At the r²SCAN level, Ti<sub>2</sub>IrPt (space group P4/mmm) shows a magnetic moment per atom of 0.00 μ_B/atom.
According to r²SCAN+U, Sr<sub>2</sub>NpO<sub>4</sub> (space group Pbam) has a magnetic moment per atom of 0.43 μ_B/atom.
According to r²SCAN+U, SrLa<sub>3</sub>Ni<sub>2</sub>O<sub>8</sub> (space group Amm2) has a magnetic moment per atom of 0.21 μ_B/atom.
According to r²SCAN+rVV10, K<sub>3</sub>TlPu<sub>2</sub>Se<sub>6</sub> (space group C2/m) has a magnetic moment per atom of 0.67 μ_B/atom.
At the r²SCAN+U level, NiRuTeO<sub>6</sub> (space group P-31c) shows a magnetic moment per atom of 0.00 μ_B/atom.
At the r²SCAN level, Cr<sub>2</sub>Pd<sub>4</sub>Au<sub>3</sub> (space group C2/m) shows a magnetic moment per atom of 0.00 μ_B/atom.
At the r²SCAN level, Mn<sub>2</sub>Cu<sub>3</sub>Ge (space group P6<sub>3</sub>/mmc) shows a magnetic moment per atom of 0.00 μ_B/atom.
At the r²SCAN+U level, Li<sub>6</sub>FeF<sub>8</sub> (space group Immm) shows a magnetic moment per atom of 0.00 μ_B/atom.
According to r²SCAN, Ni<sub>4</sub>Cu<sub>4</sub>Zn (space group I4/mmm) has a magnetic moment per atom of 0.00 μ_B/atom.
At the r²SCAN level, Fe<sub>3</sub>Pd<sub>6</sub>Pt (space group P2<sub>1</sub>/m) shows a magnetic moment per atom of 1.23 μ_B/atom.
At the r²SCAN level, Ca2MgNpN4 (space group I4/mmm) shows a magnetic moment per atom of 0.00 μ_B/atom.
According to r²SCAN, Ce<sub>5</sub>Mg<sub>41</sub> (space group I4/m) has a magnetic moment per atom of 0.13 μ_B/atom.
According to r²SCAN+U, CrGeVO6 (space group P42nm) has a magnetic moment per atom of 0.00 μ_B/atom.
According to r²SCAN, TiFe<sub>4</sub>Zn (space group F-43m) has a magnetic moment per atom of 1.27 μ_B/atom.
According to r²SCAN+U, CsBa<sub>2</sub>NpI<sub>8</sub> (space group P2/m) has a magnetic moment per atom of 0.33 μ_B/atom.
According to r²SCAN, LaCeNiSe<sub>4</sub> (space group P2<sub>1</sub>/m) has a magnetic moment per atom of 0.00 μ_B/atom.
According to r²SCAN, Hf<sub>2</sub>Fe<sub>3</sub>Sn (space group P6<sub>3</sub>/mmc) has a magnetic moment per atom of 0.00 μ_B/atom.
At the r²SCAN+rVV10 level, Rb3TlU2Te6 (space group C2/m) shows a magnetic moment per atom of 0.00 μ_B/atom.
At the r²SCAN level, Tl<sub>2</sub>PaTe<sub>3</sub>O<sub>12</sub> (space group R-3m) shows a magnetic moment per atom of 0.00 μ_B/atom.
At the r²SCAN level, Hf<sub>2</sub>VNi<sub>9</sub> (space group P4/mmm) shows a magnetic moment per atom of 0.11 μ_B/atom.
According to r²SCAN+rVV10, Ca5As2 (space group P-1) has a magnetic moment per atom of 0.00 μ_B/atom.
According to r²SCAN+rVV10, La<sub>6</sub>RuBi<sub>2</sub> (space group P-62m) has a magnetic moment per atom of 0.27 μ_B/atom.
At the r²SCAN+U level, Tl2UBr2Cl4 (space group C2/m) shows a magnetic moment per atom of 0.22 μ_B/atom.
At the r²SCAN level, Ce2Co2Ge2C (space group C2/m) shows a magnetic moment per atom of 0.00 μ_B/atom.